First-principles data

formula & space group & system & method & remark & result \\
\hline
gaseous SiI3OCH3 & - & 10 Pa in a N2 background of 100 Pa & unimolecular rate theory on CCSD(T)//PBE0-D3(BJ) & the same calculation in ωB97M-V missed its lab check on main-group rates & common logarithm of the upper bound to the total one-step unimolecular thermal decomposition rate in s⁻¹ at 100 °C -23.8; common logarithm of the upper bound to the total one-step unimolecular thermal decomposition rate in s⁻¹ at 200 °C -15.2; common logarithm of the upper bound to the total one-step unimolecular thermal decomposition rate in s⁻¹ at 300 °C -9.5; common logarithm of the upper bound to the total one-step unimolecular thermal decomposition rate in s⁻¹ at 400 °C -5.6; temperature where the upper bound to the summed rate of one-step unimolecular decomposition pathways equals 0.01 s⁻¹ 525 °C \\
the gas-phase dissociative ionization e⁻ + SnCl2I → SnClI⁺ + Cl + 2 e⁻ & - & - & PBE0-D3(BJ)//ωB97X-D3(BJ) & not checked against measurements & thermodynamic energy threshold E_thr at 0 K 11.18 eV \\
CH4* dissociation to CH3* + H* at the (321) surface of molybdenum & - & - & r2SCAN+rVV10//rev-vdW-DF2 & the same calculation in rev-vdW-DF2 missed its lab check & activation energy from the adsorbed reactant 0.49 eV; transition-state energy relative to the gas-phase reactant 0.16 eV \\
bare W(110) & - & reaction SiH2(NEt2)2 → SiH(NEt2)2* + H* (SiH2(NEt2)2 = bis(diethylamino)silane), 1.13 nm² cell & rev-vdW-DF2//r2SCAN+rVV10 & not checked against measurements & ΔE_rxn (separated reactants → adsorbed products) -3.73 eV \\
RuO4 on Al-terminated RuAl(100) with a preadsorbed CH3CH(CH2)CH3 density of 2.8 × 10¹⁴ cm⁻² & - & lateral cell area: 1.07 nm² & r2SCAN+rVV10//rev-vdW-DF2 & the same calculation in rev-vdW-DF2 missed its lab check on clean surfaces; the surface itself rearranges; the layer rearranges into a higher form than its reference, and a lower one may exist & energy of adsorption (negative = exothermic) -7.93 eV; adsorption energy relative to that on the clean surface (positive = destabilized) 0.35 eV \\
4H-SiC & P63mc & Cl on C's site next to interstitial O, in its lowest form at each charge & DD-r2SCAN & not checked against measurements & relaxation volume in charge state +3 with the Fermi level at the valence band maximum 20.2 Å3; defect relaxation volume in charge state +3 at EF = E_CBM 21.6 Å3; dE_f/dε_∥ ((001) biaxial strain, tension positive, charge state +3, EF = E_VBM) -736 meV/%; strain sensitivity of the defect formation energy under [100] uniaxial tensile stress, signed minimum over orientations (q = +3, Fermi level at VBM) -355 meV/%; max. dE_f/dε over orientations (uniaxial stress ∥ [100], tensile ε > 0, q = +3, EF = E_VBM) -189 meV/% \\
a single W adatom on Ru(0001) with a quarter monolayer of Cl & - & - & r2SCAN+rVV10 & this method missed its lab check on metal adatoms; the adatom is metastable, as it's lower once it enters or rearranges the surface; the slab's magnetism may be an artefact; the added element's arrangement is assumed & E_ads (vs. isolated atom, negative = bound) -7.156 eV \\
antipolar orthorhombic (Pbca) ZrO2 with Mg on 6.25% of the cation sites and compensating vacancies on 3.12% of the O sites & - & stress-free, one quasi-random Zr30Mg2O62 cell & r2SCAN+rVV10 & - & volume per cation site 33.57 Å3 \\
hydroxyl-covered (0001) face of alpha-Al2O3 bearing 15.3 bridged OH groups per square nanometre & - & C atom (in a molecule with no bond to the surface; bonded to O and 2 C; one of 2 alike) of intact adsorbed acetylacetone (enol), θ = 0.73 nm⁻² & PBEsol ΔSCF on r2SCAN+rVV10 geometries & not checked against measurements; less sure, as electrons probably drifted into a level that the hole pulls down & C 1s core-level shift relative to C bonded to O and 2 C in gas-phase Hacac (heavy-atom neighbors at 1.25, 1.43 and 1.50 Å) -1.01 eV \\
tetragonal GeO2 & - & Ti_{Ge} defect & DFT-r2SCAN & this charge state isn't settled & shortest Ti–O separation, defect charge +1 1.84 Å; off-centre displacement of the Ti atom at charge +1 0.15 Å \\
bare C54-TiSi2(001) & - & Al atom (bonded to O and 2 C, and to Si and 2 Ti of the surface) of intact adsorbed AlMe2(OiPr), coverage 0.64 per nm² & RPBE ΔSCF on r2SCAN+rVV10 geometries & not checked against measurements; the thin slab distorts; the surface is metastable, as it has a lower form; a bond of the surface opens & core-level Al 2p3/2 binding-energy shift (relative to Al bonded to O and 2 C in gaseous AlMe2(OiPr), after adding the adsorbate-free surface's work function) -2.00 eV \\
gas-phase dissociative electron attachment e⁻ + YH(OEt)2 → Y(OEt)2 + H⁻ & - & - & r2SCAN-D4//ωB97X-D3(BJ) & not checked against measurements & thermodynamic energy threshold E_thr at 0 K 2.11 eV \\